First-principles data

Within r2SCAN+rVV10, copper(I) tetrabromoaluminate (Pna21) is found to have a density of 4.06 g/cm³, an energy above competing phases of -10 meV/atom and a cohesive energy of 3.26 eV/atom.
cesium scandium selenide (CsSc4Se6) (P2/m) was studied in DFT-PBEsol, where its density equals 4.41 g/cm³, its energy above competing phases equals 21 meV/atom and its states at Fermi level equals 0.28 per eV per atom.
Within DFT-r2SCAN, magnesium tantalum carbide (Mg6Ta10C15) (Im-3m) is found to have a density of 9.92 g/cm³, an energy above competing phases of 113 meV/atom, a cohesive energy of 6.91 eV/atom and a states at Fermi level of 0.16 per eV per atom.
zinc metagermanate (C2/m) was studied in DFT-PBEsol, where its density equals 5.56 g/cm³ and its energy above competing phases equals 72 meV/atom.
In experiments on GeAs (tetragonal high-pressure phase (distorted NaCl), quenched, I4mm), the density is 6.1 g/cm³ (X-ray density). Within DFT-r2SCAN, germanium arsenide (P-1) is found to have a density of 3.26 g/cm³, an energy above competing phases of 29 meV/atom and a cohesive energy of 3.41 eV/atom.
Within r2SCAN+rVV10, Cl2FLa (I4/m) is found to have a density of 3.90 g/cm³ and a cohesive energy of 5.35 eV/atom.
nickel molybdenum oxide (Ni2Mo3O11) (P-1) was studied in r2SCAN+U+rVV10, where its density equals 4.96 g/cm³.
Within DFT-r2SCAN, C18CuK4N18O18Rb13 (P1) is found to have a density of 3.01 g/cm³, an energy above competing phases of 23 meV/atom and a cohesive energy of 5.10 eV/atom.
KNa11Rh6F36 (P321) was studied in DFT-HSE06, where its density equals 3.58 g/cm³.
BC16Si15 (Cm) was studied in r2SCANh, where its density equals 3.18 g/cm³ and its energy above competing phases equals 76 meV/atom.
Within r2SCAN+U, chromium oxide (Cr5O12) (P213) is found to have a density of 2.90 g/cm³ and an energy above competing phases of 9 meV/atom.
Within DFT-r2SCAN, calcium gallate (Fd-3m) is found to have a density of 4.93 g/cm³, an energy above competing phases of 93 meV/atom and a cohesive energy of 5.10 eV/atom.
Within DFT-r2SCAN, lanthanum selenide (La7Se10) (I-4) is found to have a density of 6.18 g/cm³, an energy above competing phases of 7 meV/atom, a cohesive energy of 5.44 eV/atom and a states at Fermi level of 0.49 per eV per atom.
Within r2SCAN+rVV10, Pb3CdS4 (C2/m) is found to have a density of 7.27 g/cm³, an energy above competing phases of 25 meV/atom and a cohesive energy of 3.54 eV/atom.
Within r2SCAN+U+rVV10, cobalt manganese scandium oxide (Co2MnSc6O12) (I41/amd) is found to have a density of 4.18 g/cm³ and an energy above competing phases of 33 meV/atom.
As measured, NbS2 (P63/mmc) has a density of 4.41 g/cm³ (hexagonal). As measured, NbS2 (phase not stated) has a cohesive energy of 5.68 eV per atom. Within DFT-r2SCAN, 2H-niobium disulfide is found to have a density of 4.24 g/cm³ and a cohesive energy of 5.31 eV/atom.
HfMo6S8 (R-3) was studied in DFT-r2SCAN, where its density equals 6.45 g/cm³, its energy above competing phases equals 44 meV/atom and its cohesive energy equals 5.15 eV/atom.
Experimentally, Ti10O19 (phase not stated) has a cohesive energy of 6.5508 eV per atom (0 K). titanium oxide (Ti10O19) (P-1) was studied in DFT-r2SCAN, where its density equals 3.98 g/cm³, its energy above competing phases equals 9 meV/atom, its cohesive energy equals 6.77 eV/atom and its states at Fermi level equals 0.09 per eV per atom.
CsGaScTe2Th (P3m1) was studied in DFT-r2SCAN, where its density equals 5.90 g/cm³, its cohesive energy equals 4.04 eV/atom and its states at Fermi level equals 0.112 per eV per atom.
In experiments on AlIr (Pm-3m), the density is 13.709 g/cm³ (X-ray). B2 AlIr was studied in DFT-r2SCAN, where its density equals 13.58 g/cm³, its energy above competing phases equals -130 meV/atom, its cohesive energy equals 6.40 eV/atom and its states at Fermi level equals 0.18 per eV per atom.
LiHoTe2 (Fd-3m) was studied in r2SCAN+rVV10, where its density equals 6.33 g/cm³ and its energy above competing phases equals -37 meV/atom.
Within r2SCAN+U, chromium molybdenum oxide (Cr4Mo2O9) (P-3c1) is found to have a density of 5.77 g/cm³ and an energy above competing phases of 5 meV/atom.
Within DFT-r2SCAN, RhPt2Cu intermetallic (P4/mmm) is found to have a density of 16.40 g/cm³, an energy above competing phases of 22 meV/atom, a cohesive energy of 5.27 eV/atom and a states at Fermi level of 0.68 per eV per atom.
FHfO3Pr (Fd-3m) was studied in DFT-r2SCAN, where its density equals 8.36 g/cm³ and its energy above competing phases equals 192 meV/atom.
Within DFT-r2SCAN, Mn2Ni4GaSn intermetallic (P4/mmm) is found to have a density of 8.64 g/cm³, an energy above competing phases of 15 meV/atom, a cohesive energy of 4.20 eV/atom and a states at Fermi level of 0.48 per eV per atom.
La4Ga3IrO12 (P21/c) was studied in DFT-r2SCAN, where its density equals 7.88 g/cm³, its energy above competing phases equals 25 meV/atom and its cohesive energy equals 6.03 eV/atom.
magnesium cadmium telluride (MgCd4Te5) (I-4m2) was studied in r2SCAN+rVV10, where its density equals 5.37 g/cm³, its energy above competing phases equals 1 meV/atom and its cohesive energy equals 2.58 eV/atom.
zinc tungsten nitride (ZnWN2) (P63mc) was studied in DFT-r2SCAN, where its density equals 10.96 g/cm³, its energy above competing phases equals 26 meV/atom and its cohesive energy equals 5.18 eV/atom.
Within DFT-r2SCAN, K4Ba(CN2)2S (I4/mmm) is found to have a density of 2.88 g/cm³, an energy above competing phases of 125 meV/atom and a cohesive energy of 4.34 eV/atom.
Within r2SCAN+rVV10, Ag2BeSnSe4 (I-4) is found to have a density of 5.68 g/cm³, an energy above competing phases of 15 meV/atom and a cohesive energy of 3.50 eV/atom.
Cu11ZnGa4 intermetallic (Pmm2) was studied in DFT-r2SCAN, where its density equals 8.80 g/cm³, its energy above competing phases equals 12 meV/atom, its cohesive energy equals 3.58 eV/atom and its states at Fermi level equals 0.30 per eV per atom.
When InPO4 (Cmcm) is measured, the density is 4.9 g/cm³. Within DFT-r2SCAN, indium phosphate (Pnma) is found to have a density of 4.67 g/cm³, an energy above competing phases of 6 meV/atom and a cohesive energy of 5.10 eV/atom.